Calculated properties

| crystal | case | functional | result |
|---|---|---|---|
| fcc Cu Σ5 (310)[001] symmetric tilt GB with O on an interstitial site | GB doped with 1 O per 0.20 nm², tension along z (GB normal) at 0 K, ε_xx = ε_yy = 0, 40-site bicrystal, min. width 3.6 Å, inter-GB distance 12 Å, ε_zz referred to the undoped bicrystal length, σ_zz > 0 for tension | GGA-PBEsol | axial stress at an applied strain of 0% -7.1 GPa; axial stress at an applied strain of 3% -0.7 GPa; axial stress at an applied strain of 6% 4.7 GPa; axial stress at an applied strain of 9% 8.8 GPa; axial stress at an applied strain of 12% 11.3 GPa; axial stress at an applied strain of 15% 13.3 GPa |
| a perfect crystal of hcp Ru | pulled normal to (10-13) at 0 K with the lateral lattice held and no shear, in its smallest cell, which allows no slip, tension positive | r²SCAN | axial stress at an applied strain of 0% -0.1 GPa; axial stress at an applied strain of 3% 16.9 GPa; axial stress at an applied strain of 6% 29.6 GPa; axial stress at an applied strain of 9% 38.2 GPa; axial stress at an applied strain of 12% 40.7 GPa; axial stress at an applied strain of 12.75% 40.2 GPa |